According to r2SCAN+rVV10, In<sub>3</sub>TeSe<sub>3</sub> in R-3 has a C<sub>abs</sub>/V of a small sphere in water (400–700 nm) of 10 μm²/μm³ and a C<sub>abs</sub>/V of a small sphere in water (700–1350 nm) of 8.2 μm²/μm³. At the r2SCAN level, Al<sub>5</sub>Ag<sub>4</sub> in P-1 shows a C<sub>abs</sub>/V of a small sphere in water (400–700 nm) of 9.7 μm²/μm³ and a C<sub>abs</sub>/V of a small sphere in water (700–1350 nm) of 2.1 μm²/μm³.